DFT results

amorphous HfO2 with 6.7 F per nm², Si atom (bonded to N and 3 C) of intact adsorbed SiMe3(NMe2), coverage 0.84 per nm²; r2SCAN ΔSCF on r2SCAN+rVV10 geometries (remark: not checked against measurements; one small patch, and a learned potential made the glass; the surface is metastable, as it has a lower form); ΔBE(Si 2p3/2) vs. Si bonded to N and 3 C in Me3SiNMe2(g) 0.71 eV; initial-state part of the Si 2p3/2 shift (relative to Si bonded to N and 3 C in gaseous SiMe3(NMe2)) 1.71 eV; final-state (screening) part of the Si 2p3/2 shift (relative to Si bonded to N and 3 C in gaseous SiMe3(NMe2)) -1.00 eV
clean Rh(111), Si atom (in ClSi; bonded to Cl, and to 3 Rh of the surface) of reacted SiH3Cl (split into ClSi (on Rh) and 3 × H (on Rh)), at a coverage of 1.01/nm²; PBEsol ΔSCF on r2SCAN+rVV10 geometries (remark: not checked against measurements; other products may be lower); vacuum-referenced Si 2p3/2 BE shift (adsorbate-free substrate's work function added) from the gas-phase SiH3Cl value for Si with bonds to 3 H and Cl -2.87 eV
4H-SiC(0001), with one OH on each top Si atom, Si atom (in C3H9Si; bonded to 3 C, and to O of the surface) of the adsorbed product of the step O-H* + SiMe3(NMe2) → O-SiMe3* + HNMe2, coverage 1.02 per nm²; HSE06 ΔSCF on r2SCAN+rVV10 geometries (remark: not checked against measurements; an idealized termination; the product may have lower forms); ΔBE(Si 2p3/2) vs. Si bonded to N and 3 C in Me3SiNMe2(g) -0.09 eV
bare (0001)-oriented β-Si3N4 surface, Si atom (in C3H9Si; bonded to 3 C, and to N of the surface) of the adsorbed product of the step SiMe3(NMe2) → SiMe3* + NMe2*, at a coverage of 0.67/nm²; HSE06 ΔSCF on r2SCAN+rVV10 geometries (remark: not checked against measurements; the surface is metastable, as it has a lower form; the product may have lower forms); ΔBE(Si 2p3/2) vs. Si bonded to N and 3 C in Me3SiNMe2(g) 0.79 eV